Calculated properties

[PET-MAD (a learned potential)] Σ17(530) grain boundary in Cu (structure 2) with S at interstitial site 1: average segregation energy per defect = -1.03 eV, grain-boundary energy γ_GB = 0.833 J/m², excess volume ΔV/A = 0.670 Å